The (0001) facet of Sc$_{4}$IrNi$_{2}$ in R$\bar{3}$m, no. 166 (d$_{slab}$ = 14.4 Å) was studied in GGA-PBEsol, where its work function equals 2.64 eV.
The (11-20) surface of Ti2Cr2CN3 in R-3m (7.4 Å film) was studied in r²SCAN (remark: doubtful), where its work function equals 3.95 eV.
Within r²SCAN, the (110) facet of MgLaYAg in P4mm, no. 99 (d$_{slab}$ = 10.6 Å) is found to have a work function of 3.36 eV.
The (11$\bar{2}$0) facet of SrAuAs in P6$_{3}$/mmc, no. 194 (d$_{slab}$ = 6.7 Å) was studied in GGA-PBEsol (remark: doubtful), where its work function equals 3.95 eV.
Within GGA-PBEsol, the (110) facet of CaAuGa in C2/m, no. 12 (d$_{slab}$ = 7.8 Å) is found to have a work function of 4.37 eV.
The (10$\bar{1}$0) facet of Zr$_{6}$ZnSb$_{2}$ in P$\bar{6}$2m, no. 189 (d$_{slab}$ = 19.8 Å) was studied in HSE, where its work function equals 3.57 eV.
A Cl dopant on a Se site in a sheet of GaSe (1-in-18 replacement) was studied in DFT-LDA (remark: doubtful), where its work function equals 3.81 eV.
Within mBEEF, the (001) surface of Pd4P in I41/a (11.1 Å film) is found to have a work function of 4.49 eV.